GGA-PBEsol predicts that the (010) surface of AgCuNiSn (Ama2) (8.9 Å film) has a work function of 4.45 eV. r²SCAN predicts that the (010) face of Zr2ZnAl intermetallic (No. 38) (slab thickness = 6.7 Å) has a work function of 3.37 eV. r²SCAN predicts that a (110) film of HfPt2Au (about 12 Å thick, with Cu for the outermost Au) has a work function of 4.54 eV. TASK gives the (110) face of In3SnBi intermetallic (No. 12) (slab thickness = 8.3 Å) a work function of 3.70 eV. rVV10 predicts that a nanosheet of gold bismuth fluoride (AuBi2F12) (No. 2) (thickness 1 layer) has a work function of 9.52 eV. r²SCAN+D3(BJ) predicts that a Ta2WGe3Si3(001) slab (No. 5) (slab thickness = 13.2 Å) has a work function of 4.16 eV. HSEsol predicts that a Se(010) slab (No. 63) (slab thickness = 7.8 Å) (remark: doubtful) has a work function of 5.22 eV. As measured, Se (grey, P3121) has a work function of 5.9 eV. r²SCAN predicts that the (100) face of cobalt nickel silicide (CoNiSi4) (No. 59) (slab thickness = 5.6 Å) has a work function of 4.98 eV. r²SCAN predicts that the (001) face of CaMgIn intermetallic (No. 62) (slab thickness = 4.4 Å) has a work function of 3.05 eV. DFT-LDA gives the (100) face of strontium copper zinc germanide (SrCuZnGe2) (No. 129) (slab thickness = 4.3 Å) (remark: doubtful) a work function of 3.65 eV. r²SCAN+SOC gives the (10-10) face of scandium platinum zinc silicide (Sc3PtZn3Si2) (No. 189) (slab thickness = 16.9 Å) a work function of 3.35 eV. v2-sregTM predicts that the (001) face of Pt2Ag3 intermetallic (No. 139) (slab thickness = 10.3 Å) has a work function of 4.57 eV. r²SCAN predicts that the (100) face of Zr4TiIn3 intermetallic (No. 139) (slab thickness = 10.8 Å) has a work function of 3.85 eV. r²SCAN gives the (100) face of Y2ScAu intermetallic (No. 44) (slab thickness = 5.4 Å) a work function of 3.31 eV. r²SCAN predicts that the (001) face of SrMg2Rh intermetallic (No. 63) (slab thickness = 8.0 Å) has a work function of 3.46 eV. GGA-PBEsol predicts that a Pd6Ge2As(10-10) slab (No. 189) (slab thickness = 11.9 Å) has a work function of 4.79 eV. r²SCAN gives the (110) face of uranium platinum carbide (U2PtC2) (No. 139) (slab thickness = 9.8 Å) a work function of 2.83 eV. HSE predicts that the (100) face of scandium nickel germanide (ScNi2Ge2) (No. 139) (slab thickness = 5.8 Å) has a work function of 4.30 eV. GGA-PBEsol gives the (110) face of iron aluminum silicide (Fe5Al4Si) (No. 123) (slab thickness = 8.0 Å) a work function of 4.73 eV. r²SCAN predicts that the (100) face of MnFe2Ni3 intermetallic (No. 129) (slab thickness = 7.0 Å) has a work function of 4.49 eV. MGGAC gives a slab cut parallel to the (100) plane of hafnium tungsten silicide (HfWSi) (thickness ≈ 10 Å) a work function of 3.46 eV. HLE17 predicts that the (110) face of Ti3W2Zn intermetallic (No. 123) (slab thickness = 9.0 Å) has a work function of 4.76 eV. r²SCAN gives the (101) surface of Ti5AlPb2 (I4/mcm) (9.3 Å film) a work function of 3.87 eV. optB88-vdW gives the (010) face of Pd4Au3 intermetallic (No. 71) (slab thickness = 9.9 Å) a work function of 5.46 eV.